With PBE0-D3(BJ)//ωB97X-D3(BJ), we obtain for the gas-phase dissociative electron attachment e⁻ + TaCl4(OSiH3) → TaCl4 + SiH3O⁻ (remark: not checked against measurements) a thermodynamic threshold energy at 0 K of 1.55 eV. Calculations on the gas-phase dissociative ionization e⁻ + SiH2(tBu) → SiH(tBu)⁺ + H + 2 e⁻ with PBE0-D3(BJ)//ωB97X-D3(BJ) (remark: not checked against measurements) yield a thermodynamic threshold energy at 0 K of 10.51 eV. With B2GP-PLYP-D3(BJ)//ωB97X-D3(BJ), we obtain for the gas-phase DI channel e⁻ + RhOCl → 2e⁻ + RhO⁺ + Cl (remark: not checked against measurements) a thermodynamic threshold energy at 0 K of 11.94 eV. Calculations on the gas-phase dissociative ionization e⁻ + PhCOOH → Ph⁺ + HOCO + 2 e⁻ (parent molecule: benzoic acid) with ωB97M-V//ωB97X-D3(BJ) yield a thermodynamic threshold energy at 0 K of 12.75 eV.